According to r2SCAN+rVV10, a C atom (bonded to H, 2 C and Hf; one of 5 alike) of intact adsorbed HfCp(NMe2)3 on (001)-oriented anatase TiO2 after surface hydroxylation (4.7 × 10¹⁴ terminal OH groups/cm²) (coverage 0.78 per nm²) (remark: the real surface's full reconstruction is left out; at best metastable, as a reacted form is lower) has a r(C-H) of 1.08 Å, a C–C bond length of 1.42 Å, a r(C-Hf) of 2.48 Å and a vertical position with respect to the top non-H surface atom prior to adsorption of 3.1 Å.
According to HSE06 on r2SCAN geometries, the recoil ejection of HfCl from the surface of amorphous HfO2 with 6.7 OH per nm², then with OH replaced by Cl at 5.0 per nm² (kick along the outward normal to the group HfCl as a whole, which has 3 Hf-O and 2 Hf-Cl bonds to the surface and whose Hf lies 2.36 Å below the highest atom, 1.19 nm² cell at 0 K) (remark: not checked against measurements; a learned potential made the glass) has a frozen-fragment dissociation energy for loss of neutral HfCl of 18.75 eV.
According to ωB97X-D3(BJ), gaseous Zr(NMe2)3(OSiH3)⁻ (doublet, anion of: tris(dimethylamido)(siloxo)zirconium) (remark: the ion is at best metastable) has a Hirshfeld spin population on the siloxo ligand of 0.04.
At the r2SCAN+rVV10 level, a parallel bilayer of GaS with its upper layer shifted 5/12 of the cell's long diagonal from AbbA AbbA stacking (at -4% biaxial strain, sites lettered from the bottom, anions in capitals, AbbA BccB is at 1/3) (remark: not checked against measurements) shows an E − E(AbbA BccB) of 5.93 meV per unit cell, a vertical distance between the nearest atomic planes of adjacent layers of 3.290 Å and an electrostatic potential of the top vacuum region relative to the bottom one of -7.9 mV.
According to r2SCAN meta-GGA, InAlP2 (P-4m2) with Be on 12.5% of the Al sites (1.4×10²¹ cm⁻³) (ordered alloy, periodic array of neutral dopants, at the undoped r2SCAN lattice, no spin-orbit coupling) (remark: the same calculation in HSE06 missed its lab check) has a theoretical band gap change of the undoped host at the same hole concentration in a jellium background of 0.054 eV, an optical effective mass m*_opt of the dopant-free host with as many holes and a uniform neutralizing background of 0.702 m₀ and a bare plasma frequency ωp of the pristine host at equal hole density in a uniform neutralising background of 1.63 eV.
According to transition-state theory on PBEsol, a single Sb atom adsorbed on Ru(10-10) (remark: the same calculation in r2SCAN+rVV10 missed its lab check on barriers; the prefactor is assumed, and may be tenfold off) has a surface-diffusion hop rate per path, lowest-barrier direction, 25 °C of 760000 s⁻¹, a surface-diffusion hop rate per path, lowest-barrier direction, 100 °C of 1.5e+07 s⁻¹, a surface-diffusion hop rate per path, lowest-barrier direction, 250 °C of 4.4e+08 s⁻¹ and a surface-diffusion hop rate per path, lowest-barrier direction, 400 °C of 2.9e+09 s⁻¹.
At the r2SCAN meta-GGA level, As on Ga's site next to N on As's site in zinc-blende GaAs (space group F-43m) (charge 0, C3v symmetry, local vibrational mode: the 2nd highest of 2) (remark: may lie within the host's longitudinal optical band) shows a wave number within the harmonic approximation of 294 cm-1, a harmonic mode frequency ω (64-site supercell, Brillouin zone sampled at one point) of 302 cm-1 and a harmonic frequency ω with nitrogen-15 substituted for the defect's nitrogen-14 atom of 292 cm-1.
At the LAK on r2SCAN geometries level, a Zn atom (bonded to 4 O at 1.95 to 2.04 Å) in amorphous indium-zinc oxide (1:3 In:Zn) (defect-free, quenched sample 5) (remark: such values missed their lab check; a learned potential made the glass) shows an electric quadrupole interaction constant C_Q(⁶⁷Zn) of 17.5 MHz.